First-principles data

With PBEsol, we obtain for ordered In0.5Ga0.5Te in I4/mcm, tetragonal (at 4 GPa, starting from the P4/ncc structure) (remark: doubtful: it includes the strain energy of another functional's geometry) an enthalpy relative to the I222 structure of -47.54 meV/atom.